{"formula": "antipolar orthorhombic (Pbca) HfO2 with Sn on 6.25% of the cation sites", "case": "clamped to the polar phase's (111) plane at -2% biaxial strain, in its own lowest orientation, one quasi-random Hf30Sn2O64 cell", "xc": "r²SCAN+rVV10", "mean qB(Sn) [e]": 2.62, "mean qB(Hf) [e]": 2.73, "mean qB(O) [e]": -1.36}